We ran DFT (PBEsol) on LuH in P-3m1, no. 164 and found that its bulk resistivity at room temperature is 20.4 μΩ·cm. We ran r²SCAN+rVV10 on Pb(SCN)Cl in Pnma, no. 62 and found that its total (electronic + ionic) dielectric constant is 24.4. When TiWTc2 in Fm-3m, no. 225 is calculated with DFT (r2SCAN), the r2SCAN electron-phonon resistivity at 300 K in the lowest-resistivity direction is 7.73 μΩ·cm, the r2SCAN electrical resistivity anisotropy ratio (max/min) is 1, the ρph(77 K) from Ziman's formula with r2SCAN is 0.82 μΩ·cm, the r2SCAN phonon-limited TCR at 300 K is 0.39 % per K, the electron mean free time in the Drude model at 300 K is 34.2 fs and the unscreened plasma frequency ωp from the r²SCAN functional is 4.30 eV. When In4Sn in P-3m1 is calculated with r²SCAN+rVV10, the magnetic moment per atom is 0.00 Bohr magnetons per atom.